{"compound": "amorphous InGaZnO4 with a low mass density of 4.75 g cm⁻³", "system": "In atom (bonded to 5 O; 3.95 Å from the defect) at an O vacancy (charge 0; the missing O was bonded to 1 In, 1 Ga and 1 Zn; nearest metals In at 1.7 Å, Ga at 1.7 Å, Zn at 2.4 Å, Ga at 3.0 Å and Zn at 3.7 Å)", "method": "r2SCAN", "remark": "such values missed their lab check, which had only other elements; a learned potential made the glass", "quadrupole coupling constant C_Q of ¹¹⁵In [MHz]": 352, "quadrupole asymmetry parameter η": 0.12}